Computed values

Formula & Symmetry & Functional & Remark & Result \\
\hline
intermetallic RuCuZn$_{2}$ & No. 123 & DFT (LDA) & - & electronic density of states near the Fermi level (within about 0.2 eV) 0.382 states/eV per atom; mean Fermi velocity ⟨v$_{F}$⟩ 4.762 10⁵ m/s \\
intermetallic TiRu$_{7}$ & No. 225 & PBEsol+SOC & doubtful & electronic density of states near the Fermi level (within about 0.2 eV) 1.089 states/eV per atom \\
intermetallic YCu$_{4}$Al$_{2}$ & No. 139 & HSE03 & - & electronic density of states near the Fermi level (within about 0.2 eV) 0.292 states/eV per atom \\
RhIr2Mg3 & P4/mmm & MS-B86bl & - & electronic density of states near the Fermi level (within about 0.2 eV) 0.757 states/eV per atom \\